First-principles data

formula & symmetry & case & method & result & expt. \\
\hline
In₂S₃ & R3̄m & +1.5% biaxial strain in the (0001) plane & GW (G0W0@PBE) & calculated smallest direct gap 1.593 eV & unstrained In2S3 (β, I41/amd): smallest direct gap = 2.03 eV (300 K, optical) \\
CdSnMgO₃ & Pmm2 & at 12 GPa & HSE06 & calculated smallest direct gap 1.813 eV & - \\
MnTiO₃-I & - & - & HSE06 & calculated smallest direct gap 3.420 eV; largest spin moment on one atom 4.533 μB & ordered moment = 4.6 μB (for Mn, neutron diffraction) \\
Au3AsSe3 & R3c & - & r²SCAN & calculated smallest direct gap 1.539 eV & - \\
Sr₂SnTiO₆ & P4/mmm & - & HSEsol & calculated smallest direct gap 3.850 eV & - \\
RbNaF₂ & R3̄m & on the lattice of CsNaF2 & HSE06@PBE & calculated smallest direct gap 7.221 eV & - \\
α-Bi₂SeO₅ & - & +1.5% uniaxial strain along [001] & HSE06@PBE & calculated smallest direct gap 3.995 eV & - \\
HfSnO₄ & Pmn2₁ & at 20 GPa & LDA & calculated smallest direct gap 2.931 eV & - \\
In₂Al₃BN₆ & Cm & - & PBE & calculated smallest direct gap 1.712 eV & - \\
HfTiO₄ & Pc & - & r²SCAN0 & calculated smallest direct gap 5.590 eV & - \\
LaY₃O₆ & Cm & - & PBEsol & calculated smallest direct gap 4.165 eV & - \\
Mg₆CdZnO₈ & C2/m & +0.75% uniaxial strain along [100] & vdW-DF & calculated smallest direct gap 2.554 eV & - \\